crystal  symmetry  case  method  result
CaNiGe  P4/nmm  In substituting for Ge, 1 in 8  DFT (r2SCAN)  lattice constant a 4.189 Å; lattice constant c 6.695 Å; mean distance from the doped site to its 4 nearest neighbours 2.645 Å; change in volume per atom 2.619 %
triclinic AsBa$_{4}$Sb$_{3}$  #1  -  PET-OMat-S (machine-learned potential)  volume 39 Å³ per atom
In4Ga4Se5Te3  Pm  neutral Ga-on-In antisite (site 1 of 4), 32-atom cell  DFT-LDA  computed widest gap near the Fermi level 0.281 eV; computed gap between filled and empty levels 0.281 eV
monoclinic Mg$_{5}$Ni$_{2}$Sr  #12  -  PET-OMat-S (machine-learned potential)  volume 22 Å³ per atom